DFT results

When substitutional Ag in Si (charge -2, spin 1/2, about C1 symmetry, nucleus: Si with 4 Si at 2.35 to 2.36 Å, 3.84 Å from the atom with the most spin) is calculated with r2SCAN on HSE06 geometries (remark: the isotropic part lacks core polarization), the ²⁹Si isotropic hf coupling (A_xx + A_yy + A_zz)/3 is -23.0 MHz and the A_dip(²⁹Si) (A∥ = A_iso + 2A_dip) is -2.97 MHz. When O on C's site next to interstitial H in 4H-SiC in P63mc (4H polytype, charge 0, spin 1/2, on the quasi-cubic site of C, about C1 symmetry, nucleus: Si with 1 H at 1.55 Å and 3 C at 1.86 to 1.90 Å, 3.29 Å from the atom with the most spin) is calculated with r2SCAN on HSE06 geometries (remark: this charge is never the stable one; the isotropic part lacks core polarization), the ²⁹Si isotropic hf coupling (A_xx + A_yy + A_zz)/3 is -259 MHz and the A_dip(²⁹Si) (A∥ = A_iso + 2A_dip) is -23.5 MHz. We ran DD-PBE0 on HSE06 geometries on Cr on Si's site in β-Si3N4 in P63/m (charge -1, spin 3/2, about Cs symmetry, nucleus: Si with 4 N at 1.66 to 1.74 Å, 2.97 Å from the atom with the most spin, mean of 2 alike) (remark: the isotropic part lacks core polarization) and found that its ²⁹Si isotropic hf coupling (A_xx + A_yy + A_zz)/3 is -6.40 MHz and its A_dip(²⁹Si) (A∥ = A_iso + 2A_dip) is 0.47 MHz.